tetragonal FeNi5P in #123, Fe-site Co (Co_Fe), 1 out of 4 by r²SCAN → density of states within about 0.4 eV of the Fermi level 0.518 states/eV per atom, spin polarisation near the Fermi level -31.13 %, net spin moment of the cell 18.24 μB, largest spin moment on one atom 3.410 μB
hexagonal Sr2Zn2GeSn in #187 by HSE06 → density of states within about 0.4 eV of the Fermi level 0.215 states/eV per atom
trigonal Co2In3 in #164, neutral Co vacancy (V_Co), 30-atom host supercell by HSE06 → density of states within about 0.4 eV of the Fermi level 0.250 states/eV per atom, spin polarisation near the Fermi level -21.53 %, largest spin moment on one atom 1.811 μB
tetragonal LaYMn4Si4 in #123 by HSE06 → density of states within about 0.4 eV of the Fermi level 0.274 states/eV per atom, spin polarisation near the Fermi level -31.57 %, largest spin moment on one atom 4.140 μB
monoclinic Y6AsN2S2 in #12, Y-site Sc (Sc_Y) (site 1 of 2), 1 out of 24 by r²SCAN → density of states within about 0.4 eV of the Fermi level 0.368 states/eV per atom
BaFe2Al9 in P6/mmm, neutral Al vacancy (10-fold site), 24-atom cell by revTPSS → density of states within about 0.4 eV of the Fermi level 0.545 states/eV per atom
monoclinic Zn3CdGe2Pb2As8 in #5 by PBEsol → density of states within about 0.4 eV of the Fermi level 0.151 states/eV per atom, energy of mixing from Zn2GePbAs4 and Cd2GePbAs4 in the I-42m structure 3.200 meV/atom
B2 iron monosilicide by SG4 → density of states within about 0.4 eV of the Fermi level 0.492 states/eV per atom
Ag3In5Sn in Cm, neutral In vacancy (site 2 of 5), 27-atom cell by PBEsol → density of states within about 0.4 eV of the Fermi level 0.411 states/eV per atom
cubic CaPb3 in #221, neutral Ca-on-Pb antisite (Ca_Pb), 32-atom host supercell by LAK (remark: doubtful) → density of states within about 0.4 eV of the Fermi level 0.528 states/eV per atom
tetragonal Ca3La5 in #123 by PBEsol → density of states within about 0.4 eV of the Fermi level 1.468 states/eV per atom
Y5Ag2In in I4/mcm by r2SCAN+D3(BJ)-ATM → density of states within about 0.4 eV of the Fermi level 1.095 states/eV per atom
Au12CuIn3 in Amm2, neutral In-on-Au antisite (site 3 of 7), 32-atom cell by r2SCAN+SOC → density of states within about 0.4 eV of the Fermi level 0.296 states/eV per atom
D019 WIr3, W-site Cd (Cd_W), 1 out of 6 by r2SCAN+rVV10 → density of states within about 0.4 eV of the Fermi level 0.429 states/eV per atom
TiCr6P4 in P-6m2 by HSE06 → density of states within about 0.4 eV of the Fermi level 0.564 states/eV per atom
trigonal Ti2TaAlC2 in #164, Al-site Cd (Cd_Al), x_Cd = 12.5% by HSE06 → density of states within about 0.4 eV of the Fermi level 0.273 states/eV per atom